Within r2SCAN shifted to the HSE06 gap, monoclinic Na3Er2TmO6 (#12) (remark: 4f levels left out) is found to have a direct absorption onset at α = 1 μm⁻¹ of 5.89 eV, a theoretical absorption threshold measured from the band-gap energy of 0.00 eV, a direct absorption onset at α = 10 μm⁻¹ of 6.55 eV, a direct absorption coefficient at 589 nm of 0.00 per μm and a limiting efficiency of a 0.5-micrometre-thick solar cell based on the direct absorption spectrum of 0.0 %.

Within r2SCAN meta-GGA, tetragonal CaLa4Y15 (#123) is found to have a NN Y–Y separation of 3.62 Å, a NN La–Y separation of 3.65 Å and a NN Ca–Y separation of 3.66 Å.

Within r2SCAN+rVV10, MgZnSe2 (Pnma) is found to have a conduction-band effective mass along b of 0.21 m0, a me* along a of 0.22 m0 and an effective mass of electrons along the crystallographic c axis of 0.24 m0.

tetragonal FeZnAl2 (#123) was studied in r2SCAN meta-GGA, where its volume per atom equals 13.2 Å³ per atom.